DFT results

At the transition-state theory on HSE06-D3(BJ)//r2SCAN+rVV10 with a ωB97M-V cluster correction level, the reaction H2S(g) → SH* + H* (dissociative adsorption) at two bonded surface atoms (bare Si and bare Si) on otherwise H-passivated Si(110) surface (cell cross-section 1.25 nm² parallel to the surface) (remark: r2SCAN+rVV10 missed its lab check on barriers) shows a decadic logarithm of the rate per available site in 1/s, from the gas phase over the barrier, at 1 Torr and 800 °C of 4.3, a decadic logarithm of the rate per available site in 1/s, from the gas phase over the barrier, at 1 Torr and 1000 °C of 4.0, a log10 of the rate constant in s⁻¹ from the adsorbed state at 400 °C of 10.6, a log10 of the rate constant in s⁻¹ from the adsorbed state at 600 °C of 11.1, a log10 of the rate constant in s⁻¹ from the adsorbed state at 800 °C of 11.4 and a log10 of the rate constant in s⁻¹ from the adsorbed state at 1000 °C of 11.6.